First-principles data

When a surface O atom (bonded to H and 3 Hf; 3.3 Å below the adsorbate-free surface's top heavy atom) beside reacted HCl (split into Cl (on Hf) and H (on O)) on amorphous HfO<sub>2</sub> surface with F at an areal density of 6.7 atoms/nm² (coverage 0.84 per nm²) is calculated with r²SCAN on r²SCAN+rVV10 geometries (remark: one small patch, and a learned potential made the glass; the surface is metastable, as it has a lower form; other products may be lower), the Bader charge of O (ground state) is -1.38 e and the Bader charge of O (with the core hole, counting its charge) is -0.88 e.